First-principles data

[DFT (r2SCAN)] (11-20)-oriented rhombohedral ordered Cd0.4Hg0.2Zn0.4Se surface [R3m], 6.3 Å thick: E_vac − E_VBM = 5.8 eV
[mBEEF] monoclinic HfY2CaAs4 [P2/m], Bi substitutional on Ca, sublattice concentration 1/4: near-Fermi-level density of states (DOS, window half-width ≈ 0.4 eV) = 0.128 states/eV per atom
[DD-r²SCANH] monoclinic Sc2Y4O9 [C2/m], neutral Sc-site vacancy, 30 atoms per supercell: calculated HOMO-LUMO gap = 3.304 eV, net spin magnetic moment per cell = 1 μB, largest single-site spin moment (m_max) = 0.435 μB
[DFT-PBEsol] Sr2Mg6Sn3 [P-62m]: second-order elastic constant C33 = 80.01 GPa, second-order elastic constant C44 = 21.68 GPa, VRH Poisson's ratio = 0.236, polycrystalline longitudinal sound velocity = 4.296 km/s, speed of sound (shear waves, polycrystal) = 2.525 km/s, Θ_D (elastic) = 276.0 K
[vdW-DF-cx] rhombohedral ordered IrAsTe0.25Se0.75 [R3]: calculated band-gap energy = 1.1 eV
[PET-MAD-S 1.6 (machine-learned potential)] Al5PSb2As2 [Cm]: polycrystalline longitudinal sound velocity = 5.394 km/s, speed of sound (shear waves, polycrystal) = 3.084 km/s, Θ_D (elastic) = 349.6 K
[MACE-MPA-0 (machine-learned potential)] monoclinic Rh3Co2RuMoTa [Pm]: mean atomic volume = 14 A^3/atom
[DFT (r2SCAN)] L10 CuAu [P4/mmm], Ti substitutional on Cu, sublattice concentration 1/16: lattice parameter a = 2.923 Å, lattice constant c = 3.434 Å, mean dopant–neighbour distance over the 12 closest atoms = 2.781 Å, volumetric strain based on volume per atom = 1.014 %
[DFT (LDA)] monoclinic ordered In1.5Ga1.5NAs2 [Cm], C substitutional on N, sublattice concentration 1/6: calculated HOMO-LUMO gap = 0.000 eV
[DFT-PBEsol] cubic AlV4S8 [F-43m]: near-Fermi-level density of states (DOS, window half-width ≈ 0.4 eV) = 0.636 states/eV per atom
[hybrid DFT (HSE06)] orthorhombic MgRa2Sb2 [Ibam], neutral Sb-site vacancy, 30 atoms per supercell: calculated largest energy gap near the Fermi level = 0.869 eV, calculated HOMO-LUMO gap = 0.000 eV
[vdW-DF2] orthorhombic Ga3AgAu4La2 [C222], Sn substitutional on Ga (4-fold site), sublattice concentration 1/9 (remark: doubtful: it includes the strain energy of another functional's geometry): ΔE_sub = 0.0 eV
[DFT-PBEsol] (0 1 0)-oriented wolframite-type NbInO4 surface, 5.8 Å thick: CBM depth below vacuum = 4.2 eV
[DFT (r2SCAN)] trigonal NbZrCAs [P-3m1], neutral As-site vacancy, 32-atom simulation cell, with respect to the elemental phases: formation energy = 3.0 eV
[DFT-PBEsol] AgVO3 [P1], Zn substituting for Ag (site 2 of 4), 1 in 8 (remark: doubtful: it relaxed to a cell whose proportions differ from the given one's by over 8%): net spin magnetic moment per cell = 1 μB, largest single-site spin moment (m_max) = 0.216 μB
[TM] rhombohedral TaS2 [R-3m], Ru substitutional on Ta, doped with 12.5% ruthenium: near-Fermi-level density of states (DOS, window half-width ≈ 0.4 eV) = 0.357 states/eV per atom
[hybrid DFT (HSE06)] PtPd3Bi8 [R-3]: near-Fermi-level density of states (DOS, window half-width ≈ 0.4 eV) = 0.362 states/eV per atom
[DFT (r2SCAN)] (1 1 0)-oriented tetragonal ZnNi4Sc5 surface [P4/mmm], 8.9 Å thick: workfunction = 3.6 eV
[SOGGA] tetragonal NiFe3Mn [I4mm]: magnetization M = 1.7 μ_B/atom
[MACE-MPA-0 (machine-learned potential)] tetragonal ZnPt5Rh4 [P4/mmm]: heat of formation = -0.1 eV/atom
[hybrid DFT (HSE06)] Ag3PSe4 [Pmn21], Te substituting for P, 1 in 4: calculated largest energy gap near the Fermi level = 1.356 eV, calculated HOMO-LUMO gap = 0.000 eV
[hybrid DFT (HSE06)] monoclinic ordered Zn0.625Cd0.375S [Cm] (remark: doubtful: it includes the strain energy of another functional's geometry): energy relative to the composition-weighted average of ZnS and CdS in their P63mc forms = 17.17 meV per atom
[DFT (r2SCAN)] (1 0 0)-oriented tetragonal ZnAuMg2Ba surface [I4mm], 4.5 Å thick: ⟨d_NN⟩ = 2.745 Å, film thickness (nucleus to nucleus) = 3.143 Å, minimum nearest-neighbour distance = 2.541 Å
[vdW-DF-C09] rhombohedral CrTlC2O6 [R-3], neutral interstitial Cr, 30 atoms per supercell: net spin magnetic moment per cell = 15 μB, largest single-site spin moment (m_max) = 4.176 μB
[hybrid DFT (HSE06)] tetragonal ordered Cd0.2Zn0.8O [I-4m2]: calculated largest energy gap near the Fermi level = 1.904 eV, calculated HOMO-LUMO gap = 1.904 eV
[PET-OMAD-S (machine-learned potential)] (1 0 0)-oriented tetragonal In4SbTe3 surface [I4/mmm], 6.1 Å thick: E_surf = 0.2 J/m^2
[hybrid DFT (HSE06)] tetragonal VCu2AgSe4 [P-42m], neutral Ag-site vacancy, 32-atom simulation cell, with respect to the elemental phases (remark: doubtful: it includes the strain energy of another functional's geometry): formation energy = 1.1 eV
[DFT (r2SCAN)] TlInTiF6 [Cm]: lattice parameter a = 9.669 Å, unit-cell parameter b = 6.195 Å, lattice constant c = 4.932 Å, density = 5.412 g cm⁻³, ⟨d_NN⟩ = 2.048 Å, cell angle beta (conventional cell) = 92.30 degrees
[r²SCAN+rVV10] WRu2 [I41/amd]: near-Fermi-level density of states (DOS, window half-width ≈ 0.4 eV) = 0.750 states/eV per atom
[DFT-PBEsol] CaAgCu4 [F-43m], neutral Ag-on-Ca antisite, 24-atom cell, from the pure elements: formation energy = 1.1 eV
[PBEsol+D3(BJ)] tetragonal AlGaSrS4 [P4/nbm]: calculated minimum direct band gap = 2.857 eV
[r²SCAN+D3(BJ)] monoclinic Ga3In3STe5 [Cm], sheet, 2L: electron effective mass m* = 0.31 mₑ